DFT results

compound; symmetry; system; method; result
Mg2CdCl6; C2/m; -; HSE06+D3; computed E_gap 5.73 eV
Hf2Zr2C3Cl2; P-3m1, #164; -; r2SCAN+D4, with independent particles; "thin-film extinction coefficient (k) at λ = 193 nm 1.31; index of refraction of the film at 193 nm 2.17"
Mg2Au; P4/nmm, #129; -; r²SCAN; "density ρ 6.88 g/cm³; energy relative to competing phases 80 meV/atom; E_coh 2.71 eV/atom; density of states at the Fermi level 0.36 per eV per atom"
Ba2LaGaSe5(011) surface; Ima2, #46; -; r²SCAN; E_surf 0.54 J m-2
fluorite-type AuGa2(331) surface; -; -; r²SCAN; WF 4.44 eV
BaTeF6; P-1, #2; gap: G0W0; the Bethe-Salpeter equation (on r2SCAN's bands, from G0W0's gap); computed lowest dipole-allowed excitonic transition energy (using the G_0W_0 gap) 6.10 eV
BaTaNbSe4; Pbcm, #57; -; HSE; magnetization M 0.00 Bohr magnetons per atom
V6Si5; Ibam, #72; -; r²SCAN; magnetization M 0.12 Bohr magnetons per atom
CsAu3In4; P4/mmm; -; r²SCAN; "density ρ 9.24 g/cm³; E_coh 2.86 eV/atom; density of states at the Fermi level 0.42 per eV per atom"
ZnSb2; P41212; temperature: 600, bands: hse06, carriers: holes, doping: 19; strained cells' levels (r2SCAN, without spin-orbit coupling); DP constant for holes 1.2 eV
Hf3C2N; C2/m, #12; -; r²SCAN; mean atomic volume 12.2 Å³ per atom
B5C2; C2/c, #15; -; r2SCAN+rVV10; "shear modulus G 293 GPa; E-modulus 644 GPa"